Simulation summary

We ran DD-PBE0 on HSE06 geometries on Ca incorporated on the Ga sublattice (Ca_{Ga}) in wurtzite gallium nitride [P6_3mc] (charge 0, spin 1/2, about Cs symmetry, nucleus: Ga with 4 N at 1.92 to 1.98 Å, 1.98 Å from the atom with the most spin) (remark: the isotropic part lacks core polarization) and found that its isotropic hf interaction constant a of ⁶⁹Ga is -81.1 MHz and its anisotropic part (A∥ − a_iso)/2 of the ⁶⁹Ga hyperfine interaction is -1.94 MHz.